First-principles data

Task: estimate the LAK result for Sr2Ru4Si2AsP (space group Amm2).
Answer: DOS near EF (about ±0.4 eV) 0.438 states/eV per atom

Q: What does HSE12 give for HgCd₃STe₃ (space group P3m1)?
A: The computed energy gap is 0.92 eV.

Q: What does r²SCAN+SOC give for Zn₄SnSe₅ (space group I4/mmm)?
A: The V/N is 20.5 Å3/atom.

Task: estimate the r2SCAN result for Co4Ni6CuAg (space group I4/mmm).
Answer: magnetization M 0.95 μB/atom

Q: What does PET-OMAD-S (machine-learned potential) give for NbTa₂Mo₃ (space group Amm2) (remark: without LO-TO splitting)?
A: The highest Γ-point phonon frequency is 239 cm^-1.

Task: estimate the rSCAN result for Pb2Br2ICl (space group Pm) (remark: doubtful: it includes the strain energy of another functional's geometry).
Answer: ΔE_mix vs. P21/m PbBrI and P21/m PbBrCl 17.87 meV atom⁻¹

Task: estimate the GFN1-xTB (tight binding) result for ordered Si₀.₅Ge₀.₅ (space group P3m1) (at 6 GPa).
Answer: V/N 21.7 Å3/atom

Task: estimate the PBEsol result for RbVI₆ (space group C2/m) (remark: without LO-TO splitting).
Answer: highest Γ-point phonon frequency 182 cm^-1

Task: estimate the PBEsol result for Li₂TeF₆ (space group P3̄1m).
Answer: hole effective mass mh* harmonically averaged over directions 1.418 m0, Voigt–Reuss–Hill shear modulus 31.18 GPa, E_VRH 78.78 GPa, elastic stiffness c11 88.36 GPa and elastic stiffness c12 30.41 GPa

Task: estimate the PET-OMat-S (machine-learned potential) result for Y₂GeC (space group R3̄m).
Answer: V/N 20.8 Å3/atom

Task: estimate the MS0 result for RbK2LaCl6 (space group R3).
Answer: V/N 36.2 Å3/atom

Task: estimate the PBEsol+D3 result for Ag₂GaBTe₂Se₂ (space group C2).
Answer: V/N 23.8 Å3/atom

Task: estimate the HSE06 result for BaMgAg₂Te₂F₂ (space group P4mm).
Answer: computed min. direct gap 1.037 eV

Task: estimate the PET-OMAD-S (machine-learned potential) result for ZrSi₂Ge₃ (space group P3m1).
Answer: E_f 0.17 eV atom⁻¹

Q: What does PBEsol give for BaIrRhC2 (space group I-4m2) (on the lattice of BaIrRhB2)?
A: The ab-plane electron-phonon resistivity at 300 K is 149.7 micro-ohm cm, the ρph(300 K) along c is 66.00 micro-ohm cm, the electron-phonon coupling parameter is 0.932 and the average distance an electron travels between collisions at 300 K is 3.158 nm.

Task: estimate the PET-OMat-S (machine-learned potential) result for InAl₅P₆ (space group R3) (on the lattice of InGa5P6).
Answer: lowest optical phonon frequency at Γ (imaginary shown as negative) 83.97 cm^-1

Task: estimate the HSE12s result for Co2AlSi2 (space group P-3m1) (+0.75% biaxial strain in the (10-10) plane).
Answer: DOS near EF (about ±0.2 eV) 0.218 states/eV per atom, energy difference ΔE with respect to the unstrained lattice 1.887 meV atom⁻¹ and average in-plane stress (tensile positive) 3.384 GPa

Task: estimate the PBEsol result for Pd₂B (space group Pnnm) (+2% uniaxial strain along [001]).
Answer: lowest optical phonon frequency at Γ (imaginary shown as negative) 99.13 cm^-1

Q: What does PBEsol give for Mg₄IrCu (space group I422) (at 5 GPa) (remark: without LO-TO splitting)?
A: The highest Γ-point phonon frequency is 328 cm^-1.

Task: estimate the r2SCAN result for CsRbAu2Te2Se4 (space group C2) (-0.5% uniaxial strain along [100]).
Answer: distance from Rb to its farthest first-shell neighbor 4.009 Å and average strain perpendicular to the loading direction 0.182 %

Task: estimate the r2SCAN result for Ga2AlN3 (space group P3m1) (at 20 GPa).
Answer: lowest optical phonon frequency at Γ (imaginary shown as negative) 121.1 cm^-1, lattice thermal conductivity (κxx + κyy + κzz)/3 at 300 K 202.0 W/m-K, in-plane (⊥ c) lattice thermal conductivity at 300 K 224.0 W/m-K, c-axis lattice thermal conductivity at 300 K 157.8 W/m-K and average lattice thermal conductivity of the isotopically pure crystal at 300 K 231.6 W/m-K

Q: What does evGW0@PBEsol give for perovskite KZnF₃ (space group Pm3̄m) (+1.5% biaxial strain in the (001) plane)?
A: The computed energy gap is 8.30 eV.

Q: What does r2SCAN give for SrScS₂Cl (space group C2/m)?
A: The lowest optical phonon frequency at Γ (imaginary shown as negative) is -46.37 cm^-1, the one-third of the trace of the high-frequency dielectric tensor is 4.362 and the n∞ (orientational average) is 2.088.

Q: What does TPSS give for TiTaWAg (space group P4mm) (on the lattice of TiTaWRu)?
A: The DOS near EF (about ±0.2 eV) is 0.958 states/eV per atom and the mean carrier speed at the Fermi energy is 3.433 10⁵ m/s.